Within PBEsol, a barium substitutional on potassium in rhombohedral Sr₂NaKCl₆ in No. 146 (substituted fraction x = 1/4) is found to have a substitutional energy of 0.8 eV.
Within optB86b-vdW, an arsenic substitutional on sulfur in tetragonal Hg₅S₂Te₃ in No. 119 (substituted fraction x = 1/10) (remark: doubtful: it includes the strain energy of another functional's geometry) is found to have a substitutional energy of 1.0 eV.
A chlorine substitutional on boron (site 1 of 5) in monoclinic MgB₇ in No. 12 (substituted fraction x = 1/56) was studied in HSE06 (remark: doubtful: it includes the strain energy of another functional's geometry), where its substitutional energy equals 8.0 eV.
A tin substitutional on tellurium in 1T-TiTe₂ (substituted fraction x = 1/18) was studied in r2SCAN (remark: doubtful: it includes the strain energy of another functional's geometry), where its substitutional energy equals 2.0 eV.
An antimony substitutional on selenium in orthorhombic SnTiS₃Se in No. 44 (substituted fraction x = 1/6) was studied in PBEsol, where its substitutional energy equals 0.9 eV.
Within PBEsol, Sn substituting for Al (site 3 of 3) in Ca2MgAu3Al4 in C222 (1 in 12) (remark: doubtful: it relaxed to a cell whose proportions differ from the given one's by over 8%) is found to have a substitutional energy of -0.3 eV.
Cd substituting for Zn (4-fold site) in Zn2HfO4 in Imma (1 in 8) was studied in HSE06 (remark: doubtful: it includes the strain energy of another functional's geometry), where its substitutional energy equals 0.9 eV.
Within r2SCAN, a tin substitutional on indium in tetragonal In₂PdRh in No. 123 (substituted fraction x = 1/16) is found to have a substitutional energy of 0.5 eV.